DFT results

Au9InSn2 (P2), +3.6% biaxial strain in the (001) plane / r2SCAN (remark: doubtful) / E_strain: 9.337 meV/atom
Cu2InAlO4 (C2/m), -1% biaxial strain in the (001) plane / r2SCAN / E_strain: 2.295 meV/atom / avg. in-plane stress (+ = tension): -3.130 GPa
spinel magnesium gallium oxide, +3% biaxial strain in the (001) plane / GFN1-xTB (tight binding) / E_strain: 4.712 meV/atom / avg. in-plane stress (+ = tension): 2.179 GPa
ZrAl3-type Pd3Tl (I4/mmm), +1% biaxial strain in the (110) plane / PBEsol / E_strain: 2.023 meV/atom / avg. in-plane stress (+ = tension): 2.022 GPa
Cd5HgS2Se4 (P3m1), +2.4% biaxial strain in the (0001) plane, other dimensions held / PBE / E_strain: 10.28 meV/atom / avg. in-plane stress (+ = tension): 2.291 GPa
hexagonal-diamond Ge (P63/mmc), -2.25% uniaxial strain along [11-20], other dimensions held / Tersoff (force field) / E_strain: 5.807 meV/atom / uniaxial stress (tension positive): -3.669 GPa
TiF2Br2 (Cmmm), +1.6% biaxial strain in the (010) plane / MACE-MPA-0+D3(BJ) (machine-learned potential) / E_strain: 5.422 meV/atom / avg. in-plane stress (+ = tension): 2.086 GPa
KMgP (P4/nmm), -1.5% biaxial strain in the (110) plane / PET-OMat-S+D3(BJ) (machine-learned potential) / E_strain: 2.862 meV/atom / avg. in-plane stress (+ = tension): -1.319 GPa
MgZn4O5 (Cm), -3.6% biaxial strain in the (100) plane / MACE-MPA-0 (machine-learned potential) / E_strain: 18.84 meV/atom / avg. in-plane stress (+ = tension): -6.620 GPa
Si2CN4 (Aea2), +2.4% biaxial strain in the (001) plane, other dimensions held / PET-MAD-S 1.6 (machine-learned potential) / E_strain: 20.15 meV/atom / avg. in-plane stress (+ = tension): 9.988 GPa
ScGe2SbS5 (P3m1), -1% biaxial strain in the (0001) plane / rev-vdW-DF2 / E_strain: 1.780 meV/atom / avg. in-plane stress (+ = tension): -1.245 GPa
IrSi2 (Fm-3m), +1.2% uniaxial strain along [001] / PET-OMAD-S (machine-learned potential) / E_strain: 0.537 meV/atom / uniaxial stress (tension positive): 0.810 GPa
Ba2LaNbO6 (C2/m), -3% biaxial strain in the (001) plane / PET-OMAD-S (machine-learned potential) / E_strain: 12.26 meV/atom / avg. in-plane stress (+ = tension): -4.404 GPa
CuAlCl2Br2 (Cm), +2% uniaxial strain along [010], other dimensions held / LDA / E_strain: 2.364 meV/atom / uniaxial stress (tension positive): 1.689 GPa
WZrS4, nanosheet, -0.5% uniaxial strain in its plane, at right angles to a shortest lattice vector / PET-OMAD-S (machine-learned potential) / E_strain: 0.202 meV/atom / uniaxial stress as force per unit width (positive for tension): -0.405 N/m
Ga2AlBAs4 (P3m1), -3% uniaxial strain along [1-100] / PBEsol / E_strain: 6.843 meV/atom / uniaxial stress (tension positive): -3.663 GPa